Simulation summary

compound & case & theory & remark & result \\
\hline
AlCl3* on Al-terminated θ-CuAl2(001) with 8.2 Cl* per nm² already present & A = 1.46 nm² & rev-vdW-DF2 & the surface itself rearranges; the layer rearranges into a higher form than its reference, and a lower one may exist; an adsorbed state may be short-lived & shortest bond from adsorbate Al to surface Al 2.59 Å; shortest Cl-Al distance (adsorbate Cl, surface Al) 2.40 Å; maximum Al-Cl bond length within the adsorbate 2.29 Å \\
Al(Me-amd)(C2H5)2 adsorbed on Al-terminated RuAl(100) & Me-amd: N,N'-dimethylacetamidinate & rev-vdW-DF2 & - & shortest bond from adsorbate Al to surface Al 2.54 Å; shortest Al-Ru distance (adsorbate Al, surface Ru) 2.60 Å; shortest C-Al distance (adsorbate C, surface Al) 2.27 Å; shortest N-Al distance (adsorbate N, surface Al) 2.07 Å; maximum Al-C bond length within the adsorbate 2.20 Å; longest C–C bond in the adsorbed species 1.54 Å \\
Al(MeCp)(CH3) adsorbed on Al/Sc-terminated Al3Sc(111) & - & rev-vdW-DF2 & - & shortest bond from adsorbate Al to surface Al 2.60 Å; shortest Al-Sc distance (adsorbate Al, surface Sc) 2.84 Å; shortest C-Sc distance (adsorbate C, surface Sc) 2.77 Å; maximum Al-C bond length within the adsorbate 2.08 Å; longest C–C bond in the adsorbed species 1.49 Å \\
Al(CH3CH(CH2)CH3)2Cp adsorbed on Al-terminated γ-TiAl(110) & - & rev-vdW-DF2 & some starts fell apart, so it may be short-lived & shortest bond from adsorbate Al to surface Al 2.69 Å; shortest Al-Ti distance (adsorbate Al, surface Ti) 3.19 Å; shortest C-Al distance (adsorbate C, surface Al) 2.51 Å; maximum Al-C bond length within the adsorbate 2.12 Å; longest C–C bond in the adsorbed species 1.55 Å \\